{"compound": "tantalum oxide (Ta₂O₅)", "space_group": "Cmmm", "system": "-0.5% biaxial strain in the (010) plane", "experiment": "unstrained Ta2O5 (phase not stated): band gap = 4.2 eV (300 K)", "method": "HSE06@PBE", "theoretical VBM–CBM gap [eV]": 4.1}
{"compound": "barium tin lead oxide (Ba₂SnPbO₆)", "space_group": "Fm3̄m", "system": "+1.6% biaxial strain in the (110) plane", "method": "GGA-PBE", "theoretical VBM–CBM gap [eV]": 0.0}
{"compound": "yttrium scandium aluminum nitride (YScAlN₃)", "space_group": "Imm2", "system": "-3% biaxial strain in the (010) plane", "method": "RPBE", "theoretical VBM–CBM gap [eV]": 0.5}
{"compound": "B₄N₃P", "space_group": "Cm", "method": "GGA-PBEsol", "theoretical VBM–CBM gap [eV]": 1.1}